Crystal & Case & Method & Remark & Vertical detachment energy (VDE) of the anion [eV] \\
\hline
gaseous NiMe2 & name: dimethylnickel & CCSD(T)//ωB97X-D3(BJ) & not checked against measurements & 1.77 \\